Task: estimate the PET-OMat-S+D3(BJ) (machine-learned potential) result for rhombohedral SrCdAsI (space group R-3m).
Answer: lowest optical phonon at the zone centre (negative if imaginary) 27.10 cm⁻¹